[MACE-MPA-0 (machine-learned potential)] Na₂Li₂V₄Se₅S₃ [Cm, no. 8]: average volume per atom = 18 A^3/atom
[DFT-r2SCAN] ZrNb₄TaGe₄ [P4/m, no. 83]: average volume per atom = 17 A^3/atom
[r2SCAN-L] Nb₂V₂B₃ [C2/m, no. 12]: average volume per atom = 12 A^3/atom
[DFT-r2SCAN] Sr₂CuGaO₃S [P4/nmm, no. 129]: average volume per atom = 15 A^3/atom